DFT results

monoclinic Ba₂ZnBiAs in P2₁/m, conduction electrons
functional: HSE06 + spin-orbit coupling
Seebeck coefficient S at room temperature and doping concentration 1e+18 cm⁻³: -560 μV/K
Seebeck coefficient S at room temperature and doping concentration 1e+19 cm⁻³: -364 μV/K
Seebeck coefficient S at room temperature and doping concentration 1e+20 cm⁻³: -181 μV/K
Seebeck coefficient S at room temperature and doping concentration 1e+21 cm⁻³: -52 μV/K

trigonal Ba₃Co₃(TeO₆)(PO₄)₂ in P321, for T = 300 K
functional: r²SCAN+U
wavenumber below which vibrational modes carry 50% of the heat current: 39 cm-1
wavenumber below which vibrational modes carry 90% of the heat current: 210 cm-1